HSE06 on r2SCAN geometries predicts that a Ga atom (bonded to 5 O; 3.70 Å from the defect) at an O vacancy with one H 4.4 Å away (charge +1; as H on metal; the missing O was bonded to 2 Ga and 1 Zn; the metals nearest to the vacant site are Ga at 1.8 Å, Ga at 2.0 Å, Zn at 2.7 Å, Zn at 2.9 Å and Zn at 3.2 Å) in a-InGaZnO<sub>4</sub> obtained at a quenching rate of 3 K ps⁻¹ (remark: such values missed their lab check; a learned potential made the glass) has a C_Q (e²qQ/h) of ⁷¹Ga of 18.5 MHz. r2SCAN gives a Ga atom (neighbours O at 1.85, 1.87 and 1.88 Å; H at 1.65 Å; nearest metal Zn at 2.97 Å; 1.65 Å from the defect) at an O vacancy holding two H (charge +2; as one H on metal and a hydroxyl; the missing O was bonded to 1 Ga and 3 Zn; nearest metals Ga at 1.7 Å, Zn at 2.1 Å, Zn at 2.3 Å, Zn at 2.9 Å and Ga at 3.4 Å) in amorphous Ga-Zn oxide (Ga:Zn = 1:2) (remark: such values missed their lab check; a learned potential made the glass) a C_Q (e²qQ/h) of ⁷¹Ga of -11.7 MHz and a η<sub>Q</sub> of 0.62. HSE06 on r2SCAN geometries gives a Ga atom (bonded to 5 O at 1.83 to 2.15 Å) in amorphous In-Ga-Zn oxide (In:Ga:Zn = 4:1:1) (defect-free, quenched sample 6) (remark: such values missed their lab check; a learned potential made the glass) a C_Q (e²qQ/h) of ⁷¹Ga of -7.6 MHz. HSE06 on r2SCAN geometries gives a Ga atom (bonded to 4 O at 1.80 to 1.90 Å) (the lower in coupling of 2 such) in Ga-Zn-O in the amorphous phase (Ga:Zn at. ratio 2:1) (defect-free, quenched sample 6) (remark: such values missed their lab check; a learned potential made the glass) a C_Q (e²qQ/h) of ⁷¹Ga of -24.7 MHz. HSE06 on r2SCAN geometries predicts that a Ga atom (bonded to 6 O; to 5 O without the defect; 3.95 Å from the defect) at interstitial H (charge -1; as a hydroxyl; nearest metals Ga at 2.5 Å, Ga at 2.5 Å, Ga at 2.5 Å, Zn at 2.6 Å and Ga at 3.2 Å) in Ga-Zn-O in the amorphous phase (Ga:Zn at. ratio 5:1) (remark: such values missed their lab check; a learned potential made the glass; metals trap two of the electrons) has a C_Q (e²qQ/h) of ⁷¹Ga of -19.9 MHz. r2SCAN predicts that a Ga atom (bonded to 5 O; 3.89 Å from the defect) at interstitial H (charge -1; as H on metal; nearest metals Ga at 1.5 Å, In at 2.7 Å, Ga at 2.8 Å, Ga at 3.5 Å and Ga at 3.6 Å) in amorphous In-Ga oxide (In:Ga = 1:2) (remark: such values missed their lab check; a learned potential made the glass; usually not the lowest form at this charge; includes a lasting rearrangement of the glass) has a C_Q (e²qQ/h) of ⁷¹Ga of -24.4 MHz and a η<sub>Q</sub> of 0.73. LAK on r2SCAN geometries predicts that a Ga atom (bonded to 4 O; 3.68 Å from the defect) at an O vacancy holding one H (charge -1; as H on metal; the missing O was bonded to 1 In and 2 Ga; nearest metals Ga at 1.6 Å, Ga at 2.0 Å, In at 2.2 Å, Ga at 3.3 Å and Ga at 3.3 Å) in In-Ga-O in the amorphous phase (In:Ga at. ratio 1:5) (remark: such values missed their lab check; a learned potential made the glass; metals trap two of the electrons, and in HSE06 such forms are almost never as stable as charge +1) has a C_Q (e²qQ/h) of ⁷¹Ga of 21.9 MHz. HSE06 on r2SCAN geometries gives a Ga atom (neighbours O at 1.82, 1.86 and 1.90 Å; H at 1.53 Å; nearest metal In at 3.00 Å; 1.53 Å from the defect) at an O vacancy holding one H (charge -1; as H on metal; the missing O was bonded to 2 In and 2 Ga; nearest metals In at 1.6 Å, In at 2.0 Å, Ga at 2.2 Å, Ga at 3.0 Å and Ga at 3.3 Å) in In-Ga-O in the amorphous phase (In:Ga at. ratio 2:1) (remark: such values missed their lab check; a learned potential made the glass; it may ionize in a larger cell; metals trap two of the electrons, and in HSE06 such forms are almost never as stable as charge +1; includes a lasting rearrangement of the glass) a C_Q (e²qQ/h) of ⁷¹Ga of 25.3 MHz and a η<sub>Q</sub> of 0.62. LAK on r2SCAN geometries gives a Ga atom (bonded to 4 O; 3.05 Å from the defect) at interstitial H (charge +1; as a hydroxyl; nearest metals Ga at 2.4 Å, Ga at 2.4 Å, Ga at 2.8 Å, Zn at 3.0 Å and Ga at 3.1 Å) in In-Ga-Zn oxide (amorphous, 1:4:1 metal atomic ratio) (remark: such values missed their lab check; a learned potential made the glass) a C_Q (e²qQ/h) of ⁷¹Ga of -11.1 MHz. LAK on r2SCAN geometries gives a Ga atom (bonded to 4 O; 3.12 Å from the defect) at an O vacancy with one H 3.5 Å away (charge -1; as H on metal; the missing O was bonded to 1 Ga and 3 Zn; the metals nearest to the vacant site are Zn at 1.5 Å, Ga at 1.7 Å, Zn at 2.0 Å, In at 3.3 Å and Ga at 3.5 Å) in In-Ga-Zn oxide (amorphous, 3:2:1 metal atomic ratio) (remark: such values missed their lab check; a learned potential made the glass; metals trap two of the electrons, and in HSE06 such forms are almost never as stable as charge +1) a C_Q (e²qQ/h) of ⁷¹Ga of 12.9 MHz. LAK on r2SCAN geometries predicts that a Ga atom (bonded to 4 O; 3.42 Å from the defect) at an O vacancy with two H 2.2 and 4.7 Å away (charge +2; as one H on metal and a hydroxyl; the missing O was bonded to 2 In, 1 Ga and 1 Zn; the metals nearest to the vacant site are Zn at 2.0 Å, Ga at 2.1 Å, In at 2.5 Å, In at 2.9 Å and Ga at 3.2 Å) in In-Ga-Zn oxide (amorphous, 1:2:1 metal atomic ratio) (remark: such values missed their lab check; a learned potential made the glass) has a C_Q (e²qQ/h) of ⁷¹Ga of 8.7 MHz. LAK on r2SCAN geometries gives a Ga atom (neighbours O at 1.87, 2.00, 2.05 and 2.06 Å; H at 1.52 Å; nearest metal Ga at 3.03 Å; 1.52 Å from the defect) at an O vacancy with one H 2.5 Å away (charge -1; as H on metal; the missing O was bonded to 3 Ga; the metals nearest to the vacant site are Ga at 1.1 Å, Ga at 1.6 Å, Ga at 2.5 Å, Ga at 3.1 Å and Ga at 3.4 Å) in Ga<sub>2</sub>O<sub>3</sub> in the amorphous state (remark: such values missed their lab check; a learned potential made the glass; metals trap two of the electrons) a C_Q (e²qQ/h) of ⁷¹Ga of -39.7 MHz and a η<sub>Q</sub> of 0.31. HSE06 on r2SCAN geometries predicts that a Ga atom (bonded to 4 O; 3.64 Å from the defect) at an O vacancy holding one H (charge +1; as H on metal; the missing O was bonded to 1 In and 2 Ga; nearest metals Ga at 1.9 Å, In at 2.2 Å, Ga at 2.4 Å, Ga at 2.9 Å and Ga at 3.5 Å) in amorphous In-Ga oxide (In:Ga = 1:1) (remark: such values missed their lab check; a learned potential made the glass; the sign means little, as η is near 1) has a C_Q (e²qQ/h) of ⁷¹Ga of -9.9 MHz. r2SCAN gives a Ga atom (bonded to 4 O at 1.80 to 1.84 Å) in amorphous In-Ga-Zn oxide (In:Ga:Zn = 1:1:4) (defect-free, quenched sample 5) (remark: such values missed their lab check; a learned potential made the glass) a C_Q (e²qQ/h) of ⁷¹Ga of -12.1 MHz and a η<sub>Q</sub> of 0.53. LAK on r2SCAN geometries predicts that a Ga atom (with a share of the trapped electrons; neighbours O at 1.87, 1.91 and 1.95 Å; nearest metal In at 2.63 Å; 1.64 Å from the defect) at an O vacancy with one H 4.0 Å away (charge -1; as H on metal; the missing O was bonded to 2 In and 2 Zn; the metals nearest to the vacant site are Ga at 1.6 Å, In at 1.6 Å, Zn at 2.1 Å, Ga at 3.2 Å and Zn at 3.4 Å) in In-Ga-Zn oxide (amorphous, 3:1:1 metal atomic ratio) (remark: such values missed their lab check; a learned potential made the glass; it may ionize in a larger cell; metals trap two of the electrons, and in HSE06 such forms are almost never as stable as charge +1) has a C_Q (e²qQ/h) of ⁷¹Ga of -20.7 MHz and a η<sub>Q</sub> of 0.54. HSE06 on r2SCAN geometries gives a Ga atom (bonded to 4 O; 3.38 Å from the defect) at interstitial H (charge -1; as H on metal; nearest metals Ga at 1.6 Å, Ga at 2.9 Å, In at 2.9 Å, In at 3.0 Å and Ga at 3.2 Å) in In-Ga-O in the amorphous phase (In:Ga at. ratio 3:1) (remark: such values missed their lab check; a learned potential made the glass; usually not the lowest form at this charge) a C_Q (e²qQ/h) of ⁷¹Ga of 25.6 MHz. LAK on r2SCAN geometries predicts that a Ga atom (bonded to 4 O; 3.36 Å from the defect) at an O vacancy holding one H (charge -1; as H on metal; the missing O was bonded to 2 Ga and 1 Zn; nearest metals Ga at 1.4 Å, Ga at 2.0 Å, Zn at 2.0 Å, Ga at 3.3 Å and Ga at 3.5 Å) in amorphous Ga-Zn oxide (Ga:Zn = 1:1) (remark: such values missed their lab check; a learned potential made the glass; metals trap two of the electrons; includes a lasting rearrangement of the glass) has a C_Q (e²qQ/h) of ⁷¹Ga of 18.6 MHz. HSE06 on r2SCAN geometries predicts that a Ga atom (bonded to 4 O; 3.77 Å from the defect) at interstitial H (charge -1; as H on metal; nearest metals Zn at 1.6 Å, Zn at 1.8 Å, Zn at 3.0 Å, Zn at 3.6 Å and Ga at 3.7 Å) in In-Ga-Zn oxide (amorphous, 3:1:2 metal atomic ratio) (remark: such values missed their lab check; a learned potential made the glass; usually not the lowest form at this charge; includes a lasting rearrangement of the glass) has a C_Q (e²qQ/h) of ⁷¹Ga of 12.5 MHz. r2SCAN predicts that a Ga atom (bonded to 5 O; 2.69 Å from the defect) at an O vacancy holding one H (charge +1; as H on metal; the missing O was bonded to 3 In; nearest metals In at 2.1 Å, In at 2.2 Å, In at 2.6 Å, Ga at 2.7 Å and Ga at 3.2 Å) in In-Ga-Zn oxide (amorphous, 2:1:3 metal atomic ratio) (remark: such values missed their lab check; a learned potential made the glass) has a C_Q (e²qQ/h) of ⁷¹Ga of 17.8 MHz and a η<sub>Q</sub> of 0.34. r2SCAN predicts that a Ga atom (bonded to 5 O at 1.85 to 2.03 Å) in amorphous In-Ga-Zn oxide (In:Ga:Zn = 1:3:6) (defect-free, quenched sample 5) (remark: such values missed their lab check; a learned potential made the glass) has a C_Q (e²qQ/h) of ⁷¹Ga of 15.4 MHz and a η<sub>Q</sub> of 0.32. HSE06 on r2SCAN geometries gives a Ga atom (bonded to 4 O at 1.83 to 1.95 Å) in In-Ga-Zn oxide (amorphous, 2:3:1 metal atomic ratio) (defect-free, quenched sample 6) (remark: such values missed their lab check; a learned potential made the glass) a C_Q (e²qQ/h) of ⁷¹Ga of 21.2 MHz.